Simulation summary

[PET-MAD-S 1.6 (machine-learned potential)] orthorhombic AuV₂S₄ (Imm2, No. 44): cell volume per atom = 19.1 Å3/atom
[r2SCAN meta-GGA] tetragonal Zn₂Au₂Sr(100) (P4/nmm, No. 129), slab thickness = 9.0 Å: average nearest-neighbour interatomic distance = 2.714 Å, geometric slab thickness excluding atomic radii = 7.050 Å, shortest interatomic distance = 2.515 Å
[DFT (PBEsol)] Mg4La4BiSb3O2 (Amm2): formation energy per atom = -1.37 eV/atom
[BLYP] hexagonal Bi₃CuLa₅ (P6₃/mcm, No. 193), point defect Pd_Cu, sublattice concentration 1/4: electronic density of states near the Fermi level (within about 0.4 eV) = 1.077 states/eV per atom